[PBEsol] hexagonal Ni2SrGe (space group P63/mmc, #194): spin polarisation of the current, negative for the minority spin = 0.00 %, ratio of the middle to the lowest plasma frequency = 3.6
[r2SCANh] orthorhombic HfBaTe3 (space group Pnma, #62): computed least direct gap = 0.50 eV, density = 6.81 g/cm³, energy above competing phases = 13 meV/atom